Calculated properties

tetragonal Tl2MgCl4 [I4/mmm] | HSE06 | calculated smallest direct gap: 4.98 eV | calculated SOC-corrected band gap: 4.54 eV
La2FeO6 [P-1] | r2SCAN | maximum on-site magnetic moment: 1.27 μ_B | μ0M: 0.00 T | ferromagnetic stabilization energy relative to the lowest competing magnetic order: -9 meV per magnetic atom